First-principles data

With r2SCAN ΔSCF on r2SCAN+rVV10 geometries, we obtain for a surface Ru atom (bonded to 9 Ru, and to 2 C of the adsorbate; 1.1 Å below the adsorbate-free surface's top heavy atom; one of 2 alike) beside reacted PhSH (split into C6H5S (on O and Ru) and H (on Ru)) on Ru(0001)-(2×2) with 0.25 ML of O in hcp sites (at a coverage of 0.99/nm²) (remark: its lab check passed, but had no case like this; other products may be lower) a BE(Ru 3d5/2) relative to the Fermi edge with single-line experimental calibration of 279.61 eV, a binding energy offset of the ruthenium 3d5/2 photoemission peak from the substrate's own peak of -0.39 eV, a Ru 3d5/2 initial-state shift vs. the substrate line of -0.38 eV and a Ru 3d5/2 core-level shift from the substrate line (final-state part only) of -0.01 eV.